Task: estimate the PBEsol ΔSCF on r²SCAN+rVV10 geometries result for a Hf atom (in C10H10ClHf; bonded to 10 C and Cl, and to O of the surface) of the adsorbed product of the step O-H* + HfCp2Cl2 → O-Hf(C5H5)2Cl* + HCl on hydroxylated monoclinic HfO2(-111), with 2.3 terminal OH and 2.3 bridging OH per nm² (coverage 0.76 per nm²) (remark: its lab check passed, but had no case like this; the product may have lower forms; less sure for a transition metal in a compound).
Answer: core-level Hf 4f7/2 binding-energy shift (relative to the substrate's own line) 0.16 eV